1. amorphous In-Zn oxide (In:Zn = 1:5), Zn atom (bonded to 4 O; 3.78 Å from the defect) at an O vacancy (charge +2; the missing O was bonded to 4 Zn; nearest metals Zn at 1.9 Å, Zn at 1.9 Å, Zn at 2.1 Å, Zn at 2.3 Å and Zn at 3.4 Å): LAK on r2SCAN geometries (remark: such values missed their lab check; a learned potential made the glass; includes a lasting rearrangement of the glass) quadrupole coupling C_Q of ⁶⁷Zn 20.3 MHz